First-principles data

LDA predicts that MgCu4Sn-type MgYNi4 has a formation energy of -0.4 eV per atom.
HSE06 gives CaYPTe (space group No. 160) a formation energy of -1.7 eV per atom.